First-principles data

The (11-20) surface plane of CdMnSeTe (R3m) (4.4 Å thick) was studied in PBEsol (remark: not the ground state), where its average nearest-neighbor distance equals 2.534 Å, its vertical distance between the film's topmost and bottommost nuclei equals 3.025 Å and its shortest interatomic distance equals 2.441 Å.
Within r2SCAN, the (10-11) surface plane of Ir<sub>4</sub>Cd (R-3m) (7.1 Å thick) is found to have an average nearest-neighbor distance of 2.640 Å, a vertical distance between the film's topmost and bottommost nuclei of 6.046 Å and a shortest interatomic distance of 2.585 Å.
Within PBE, the (111) surface plane of NiSi<sub>2</sub> (Fm-3m) (9.4 Å thick) is found to have an average nearest-neighbor distance of 2.332 Å, a vertical distance between the film's topmost and bottommost nuclei of 7.609 Å and a shortest interatomic distance of 2.321 Å.
Within r2SCAN, the (001) surface plane of KNaTe (Pnma) (9.2 Å thick) is found to have an average nearest-neighbor distance of 3.157 Å, a vertical distance between the film's topmost and bottommost nuclei of 7.902 Å and a shortest interatomic distance of 2.988 Å.
The (101) surface of Ta2Si (I4/mcm) (9.8 Å film) was studied in PBE, where its average nearest-neighbor distance equals 2.585 Å, its vertical distance between the film's topmost and bottommost nuclei equals 8.256 Å and its shortest interatomic distance equals 2.531 Å.
Within PBEsol, the (10-10) surface of BaTaS3 (P63/mmc) (11.8 Å film) is found to have an average nearest-neighbor distance of 2.614 Å, a vertical distance between the film's topmost and bottommost nuclei of 10.01 Å and a shortest interatomic distance of 2.448 Å.
Within PBEsol, the (010) surface plane of Mg<sub>2</sub>Be<sub>4</sub>P<sub>3</sub>N (Cm) (5.3 Å thick) is found to have an average nearest-neighbor distance of 1.984 Å, a vertical distance between the film's topmost and bottommost nuclei of 3.987 Å and a shortest interatomic distance of 1.618 Å.
The (100) surface of Ti2AlAs (Imm2) (5.1 Å film) was studied in PBE, where its average nearest-neighbor distance equals 2.552 Å, its vertical distance between the film's topmost and bottommost nuclei equals 3.869 Å and its shortest interatomic distance equals 2.501 Å.
The (010) surface of Na2AgIn3S6 (C2/m) (17.0 Å film) was studied in PBEsol, where its average nearest-neighbor distance equals 2.568 Å, its vertical distance between the film's topmost and bottommost nuclei equals 15.79 Å and its shortest interatomic distance equals 2.341 Å.
A freestanding sheet of ScNbPTe<sub>2</sub> (R3m) (1 monolayer) was studied in PBE+D3(BJ), where its average nearest-neighbor distance equals 2.659 Å, its out-of-plane distance between the outermost atoms equals 6.767 Å and its unit-cell parameter a equals 3.624 Å.
The (110) surface plane of rutile TiO<sub>2</sub> (P4<sub>2</sub>/mnm) (6.5 Å thick) was studied in r2SCAN, where its average nearest-neighbor distance equals 1.847 Å, its vertical distance between the film's topmost and bottommost nuclei equals 5.965 Å and its shortest interatomic distance equals 1.767 Å.
Within PBEsol, the (11-20) surface plane of delafossite CuInO<sub>2</sub> (8.3 Å thick) is found to have an average nearest-neighbor distance of 1.896 Å, a vertical distance between the film's topmost and bottommost nuclei of 6.595 Å and a shortest interatomic distance of 1.805 Å.
Within PBEsol, the (11-20) surface of Ga2CS (R3m) (7.0 Å film) is found to have an average nearest-neighbor distance of 2.055 Å, a vertical distance between the film's topmost and bottommost nuclei of 5.676 Å and a shortest interatomic distance of 1.920 Å.
The (100) surface of Fe2Co4Ni (C2/m) (9.9 Å film) was studied in PBEsol, where its average nearest-neighbor distance equals 2.411 Å, its vertical distance between the film's topmost and bottommost nuclei equals 9.038 Å and its shortest interatomic distance equals 2.389 Å.
Within PBE, the (001) surface plane of Pt<sub>2</sub>Pd<sub>3</sub> (Immm) (7.0 Å thick) is found to have an average nearest-neighbor distance of 2.713 Å, a vertical distance between the film's topmost and bottommost nuclei of 5.412 Å and a shortest interatomic distance of 2.706 Å.
The (100) surface plane of YAl<sub>4</sub>N<sub>5</sub> (C2/m) (17.4 Å thick) was studied in PBEsol, where its average nearest-neighbor distance equals 1.987 Å, its vertical distance between the film's topmost and bottommost nuclei equals 16.75 Å and its shortest interatomic distance equals 1.860 Å.